Computed values

Within transition-state theory on HSE06-D3(BJ)//r2SCAN+rVV10, the reaction Si2H6(g) + H* → SiH3* + SiH4(g) (exchange with a surface group; the molecule's Si atom gives one of its own H atoms to the leaving group, and takes the surface's) at a surface Si atom on H-covered Si(001)-2×1, strained by +1.5% in its plane (2.44 nm² cell) (remark: not checked against measurements) is found to have a log10 of the rate of crossing the barrier in s⁻¹ (from the gas at 1 Torr, per free site, 400 °C) of -8.2, a log10 of the rate of crossing the barrier in s⁻¹ (from the gas at 1 Torr, per free site, 600 °C) of -5.7, a log10 of the rate of crossing the barrier in s⁻¹ (from the gas at 1 Torr, per free site, 800 °C) of -4.1, a log10 of the rate of crossing the barrier in s⁻¹ (from the gas at 1 Torr, per free site, 1000 °C) of -3.0, a log10 of the rate constant of crossing the barrier in s⁻¹ (from the adsorbed state, 400 °C) of -1.4 and a log10 of the rate constant of crossing the barrier in s⁻¹ (from the adsorbed state, 600 °C) of 1.8. Within transition-state theory on r2SCAN+rVV10, the etch step NF3(g) → F (on 1 Ti) + F (on 2 Ti) + NF (on 1 O), which frees NOF (NF3 breaking its N-F bond) on bare anatase TiO2 (101) slab (cell area 1.16 nm²) (remark: not checked against measurements) is found to have a log10 of the rate of crossing the barrier in s⁻¹ (from the gas at 1 Torr, per free site, 25 °C) of -2.0, a log10 of the rate of crossing the barrier in s⁻¹ (from the gas at 1 Torr, per free site, 250 °C) of -0.4, a log10 of the rate of crossing the barrier in s⁻¹ (from the gas at 1 Torr, per free site, 600 °C) of 0.6, a log10 of the rate constant of crossing the barrier in s⁻¹ (from the adsorbed state, 25 °C) of 2.4, a log10 of the rate constant of crossing the barrier in s⁻¹ (from the adsorbed state, 250 °C) of 6.6 and a log10 of the rate constant of crossing the barrier in s⁻¹ (from the adsorbed state, 600 °C) of 9.0. Within transition-state theory on HSE06-D3(BJ)//r2SCAN+rVV10, the ligand transfer F* + AlCl(CH3)2 → CH3* + AlFCl(CH3), which hands CH3 to a top Si atom (originally bonded to 3 O and 1 F) on α-cristobalite SiO2(101) with 4.9 × 10¹⁴ F atoms per cm² (cell area 1.63 nm²) (remark: r2SCAN+rVV10 missed its lab check on barriers; a higher saddle may lie on the way) is found to have a log10 of the rate of crossing the barrier in s⁻¹ (from the gas at 1 Torr, per free site, 150 °C) of -5.0, a log10 of the rate of crossing the barrier in s⁻¹ (from the gas at 1 Torr, per free site, 250 °C) of -4.2, a log10 of the rate of crossing the barrier in s⁻¹ (from the gas at 1 Torr, per free site, 350 °C) of -3.6, a log10 of the rate constant of crossing the barrier in s⁻¹ (from the adsorbed state, 150 °C) of 0.9, a log10 of the rate constant of crossing the barrier in s⁻¹ (from the adsorbed state, 250 °C) of 2.9 and a log10 of the rate constant of crossing the barrier in s⁻¹ (from the adsorbed state, 350 °C) of 4.3. The reaction SiH4(g) → SiH3* + H* (dissociative adsorption) at the two atoms of one dimer (bare Si and bare Si) on clean Si(001)-2×1, with one Sn atom in the nearest like top site that isn't bonded to the site (2.36 nm² cell) was studied in transition-state theory on HSE06-D3(BJ)//r2SCAN+rVV10 (remark: r2SCAN+rVV10 missed its lab check on barriers), where its log10 of the rate of crossing the barrier in s⁻¹ (from the gas at 1 Torr, per free site, 400 °C) equals 3.9, its log10 of the rate of crossing the barrier in s⁻¹ (from the gas at 1 Torr, per free site, 600 °C) equals 3.7, its log10 of the rate of crossing the barrier in s⁻¹ (from the gas at 1 Torr, per free site, 800 °C) equals 3.6, its log10 of the rate of crossing the barrier in s⁻¹ (from the gas at 1 Torr, per free site, 1000 °C) equals 3.6, its log10 of the rate constant of crossing the barrier in s⁻¹ (from the adsorbed state, 400 °C) equals 10.0 and its log10 of the rate constant of crossing the barrier in s⁻¹ (from the adsorbed state, 600 °C) equals 10.4. The reaction SiH3CH3(g) + H* → SiH2CH3* + H2(g) (exchange with a surface group; the two bonds swap partners) at a surface Ge atom next to Si on H/Si(001)-(2×1) surface (simulation cell of area 2.36 nm²) was studied in transition-state theory on HSE06-D3(BJ)//r2SCAN+rVV10 with a CCSD(T) cluster correction (remark: not checked against measurements), where its log10 of the rate of crossing the barrier in s⁻¹ (from the gas at 1 Torr, per free site, 400 °C) equals -12.8, its log10 of the rate of crossing the barrier in s⁻¹ (from the gas at 1 Torr, per free site, 600 °C) equals -9.0, its log10 of the rate of crossing the barrier in s⁻¹ (from the gas at 1 Torr, per free site, 800 °C) equals -6.6, its log10 of the rate of crossing the barrier in s⁻¹ (from the gas at 1 Torr, per free site, 1000 °C) equals -4.9, its log10 of the rate constant of crossing the barrier in s⁻¹ (from the adsorbed state, 400 °C) equals -4.8 and its log10 of the rate constant of crossing the barrier in s⁻¹ (from the adsorbed state, 600 °C) equals -0.6. Within transition-state theory on r2SCAN+rVV10, the reaction N-H* + SiH2Cl2 → N-SiH2Cl* + HCl (first ligand exchange) on β-Si3N4(0001) surface with 6.0 NH2/nm² and 6.0 NH/nm² (surface supercell of 1.50 nm²) (remark: this method missed its lab check on barriers; the products lie above the transition state; the saddle may be that of another motion) is found to have a log10 of the rate of crossing the barrier in s⁻¹ (from the gas at 1 Torr, per free site, 100 °C) of 2.0, a log10 of the rate of crossing the barrier in s⁻¹ (from the gas at 1 Torr, per free site, 200 °C) of 1.5, a log10 of the rate of crossing the barrier in s⁻¹ (from the gas at 1 Torr, per free site, 300 °C) of 1.3, a log10 of the rate of crossing the barrier in s⁻¹ (from the gas at 1 Torr, per free site, 400 °C) of 1.1, a log10 of the rate constant of crossing the barrier in s⁻¹ (from the adsorbed state, 100 °C) of 8.2 and a log10 of the rate constant of crossing the barrier in s⁻¹ (from the adsorbed state, 200 °C) of 9.1. Within transition-state theory on r2SCAN+rVV10, the reaction SiH4(g) + H* → SiH3* + H2(g) (exchange with a surface group; the molecule's H atom bonds to the surface group's H atom, and the rest of the molecule stays on the surface) at a surface N adatom on H-covered AlN(0001) surface with (2×2) periodicity and N adatoms (surface supercell of 1.00 nm²) (remark: not checked against measurements) is found to have a log10 of the rate of crossing the barrier in s⁻¹ (from the gas at 1 Torr, per free site, 1100 °C) of -5.9, a log10 of the rate of crossing the barrier in s⁻¹ (from the gas at 1 Torr, per free site, 1350 °C) of -4.4 and a log10 of the rate of crossing the barrier in s⁻¹ (from the gas at 1 Torr, per free site, 1600 °C) of -3.3. Within transition-state theory on r2SCAN+rVV10, the reaction Al(CH3)3(g) + NH2* → NH(Al(CH3)2)* + CH4(g) (exchange with a surface group; the two bonds swap partners) at a surface Ga atom on (0001) surface of GaN, hydrogen-terminated away from the reaction site (θ_H = 0.75 ML, neighbouring Ga site occupied by H, cell area 1.05 nm²) (remark: not checked against measurements; other bonds change too; the surface rearranged as it relaxed) is found to have a log10 of the rate of crossing the barrier in s⁻¹ (from the gas at 1 Torr, per free site, 700 °C) of 2.3, a log10 of the rate of crossing the barrier in s⁻¹ (from the gas at 1 Torr, per free site, 900 °C) of 1.9 and a log10 of the rate of crossing the barrier in s⁻¹ (from the gas at 1 Torr, per free site, 1100 °C) of 1.6. The reaction SiHCl3(g) → SiCl3* + H* (dissociative adsorption) at two neighbouring atoms of a step's edge (bare Si and bare Si) on otherwise hydrogen-terminated 4H-SiC(000-1) surface with steps one bilayer high (surface supercell of 2.62 nm²) was studied in transition-state theory on RPBE//r2SCAN+rVV10 (remark: r2SCAN+rVV10 missed its lab check on barriers; a barrierless path may exist; a spin crossing wasn't calculated; a structure isn't fully relaxed; its electronic state is in doubt), where its log10 of the rate of crossing the barrier in s⁻¹ (from the gas at 1 Torr, per free site, 1100 °C) equals 1.5, its log10 of the rate of crossing the barrier in s⁻¹ (from the gas at 1 Torr, per free site, 1350 °C) equals 1.8 and its log10 of the rate of crossing the barrier in s⁻¹ (from the gas at 1 Torr, per free site, 1600 °C) equals 2.0. The ligand transfer F* + SiBr4 → Br* + SiFBr3, which hands Br to a top Zn atom (originally bonded to 4 F and 1 O) on surface-fluorinated wurtzite ZnO(10-10), θ(F) = 11.9 nm⁻² (cell area 1.34 nm²) was studied in transition-state theory on RPBE//r2SCAN+rVV10 (remark: r2SCAN+rVV10 missed its lab check on barriers; the surface is metastable, as it has a lower form), where its log10 of the rate of crossing the barrier in s⁻¹ (from the gas at 1 Torr, per free site, 150 °C) equals -15.7, its log10 of the rate of crossing the barrier in s⁻¹ (from the gas at 1 Torr, per free site, 250 °C) equals -12.6 and its log10 of the rate of crossing the barrier in s⁻¹ (from the gas at 1 Torr, per free site, 350 °C) equals -10.5. Within transition-state theory on HSE06-D3(BJ)//r2SCAN+rVV10, the reaction Ge2H6(g) + H* → GeH3* + GeH4(g) (exchange with a surface group; the two bonds swap partners) at a surface Si atom on H-covered Si(001)-2×1, with one P atom just under the site (2.36 nm² cell) (remark: not checked against measurements; a lower path may exist; its electronic state is in doubt) is found to have a log10 of the rate of crossing the barrier in s⁻¹ (from the gas at 1 Torr, per free site, 400 °C) of -8.2, a log10 of the rate of crossing the barrier in s⁻¹ (from the gas at 1 Torr, per free site, 600 °C) of -5.5, a log10 of the rate of crossing the barrier in s⁻¹ (from the gas at 1 Torr, per free site, 800 °C) of -3.8, a log10 of the rate of crossing the barrier in s⁻¹ (from the gas at 1 Torr, per free site, 1000 °C) of -2.6, a log10 of the rate constant of crossing the barrier in s⁻¹ (from the adsorbed state, 400 °C) of -0.8 and a log10 of the rate constant of crossing the barrier in s⁻¹ (from the adsorbed state, 600 °C) of 2.6. Within transition-state theory on ωB97M-V//r2SCAN+rVV10, the ligand transfer F* + TiCl4 → Cl* + TiFCl3, which hands Cl to the added Al atom (originally bonded to 5 F) on α-AlF3(01-12) with an added AlF3 monomer (cell area 1.92 nm²) (remark: r2SCAN+rVV10 missed its lab check on barriers; a higher saddle may lie on the way; a lower path may exist; the barrier may be largely the molecule's release from another site) is found to have a log10 of the rate of crossing the barrier in s⁻¹ (from the gas at 1 Torr, per free site, 350 °C) of -0.5, a log10 of the rate constant of crossing the barrier in s⁻¹ (from the adsorbed state, 150 °C) of -6.8, a log10 of the rate constant of crossing the barrier in s⁻¹ (from the adsorbed state, 250 °C) of -2.9 and a log10 of the rate constant of crossing the barrier in s⁻¹ (from the adsorbed state, 350 °C) of -0.2. Within transition-state theory on RPBE//r2SCAN+rVV10, the reaction PH3(g) → PH2* + H* (dissociative adsorption; PH2 goes to the Ge atom and H to the Sn atom) at the two atoms of one dimer (bare Ge and bare Sn) on otherwise H-covered Ge(001)-2×1 (2.56 nm² cell) (remark: r2SCAN+rVV10 missed its lab check on barriers) is found to have a log10 of the rate of crossing the barrier in s⁻¹ (from the gas at 1 Torr, per free site, 300 °C) of -3.1, a log10 of the rate of crossing the barrier in s⁻¹ (from the gas at 1 Torr, per free site, 400 °C) of -2.3, a log10 of the rate of crossing the barrier in s⁻¹ (from the gas at 1 Torr, per free site, 500 °C) of -1.7, a log10 of the rate constant of crossing the barrier in s⁻¹ (from the adsorbed state, 300 °C) of 4.2, a log10 of the rate constant of crossing the barrier in s⁻¹ (from the adsorbed state, 400 °C) of 5.4 and a log10 of the rate constant of crossing the barrier in s⁻¹ (from the adsorbed state, 500 °C) of 6.3. The reaction O-ZnEt* + H2O → O-Zn(OH)* + C2H6 (co-reactant's ligand exchange; following O-H* + ZnEt2 → O-ZnEt* + C2H6; the grafted Zn is bonded to one O and two OH of the surface) on hydroxylated β-Ga2O3(010) with 5.8 terminal and 5.8 bridging OH/nm² (surface supercell of 1.37 nm²) was studied in transition-state theory on rev-vdW-DF2//r2SCAN+rVV10 (remark: r2SCAN+rVV10 missed its lab check on barriers; the barrier may be largely the molecule's release from another site), where its log10 of the rate of crossing the barrier in s⁻¹ (from the gas at 1 Torr, per free site, 100 °C) equals 2.7, its log10 of the rate of crossing the barrier in s⁻¹ (from the gas at 1 Torr, per free site, 200 °C) equals 2.4, its log10 of the rate of crossing the barrier in s⁻¹ (from the gas at 1 Torr, per free site, 300 °C) equals 2.2, its log10 of the rate of crossing the barrier in s⁻¹ (from the gas at 1 Torr, per free site, 400 °C) equals 2.1, its log10 of the rate constant of crossing the barrier in s⁻¹ (from the adsorbed state, 100 °C) equals 5.4 and its log10 of the rate constant of crossing the barrier in s⁻¹ (from the adsorbed state, 200 °C) equals 7.0.